{"formula": "orthorhombic Cd2Hg2SeTe3", "sg": "Pmm2", "xc": "PET-OMat-S (machine-learned potential)", "V/N [Å³ per atom]": 35.0}
{"formula": "rhombohedral KSbSe2", "sg": "R-3m", "xc": "DFT-LDA", "remark": "doubtful", "hole conductivity effective mass (directional harmonic mean) [m_e]": 1.100}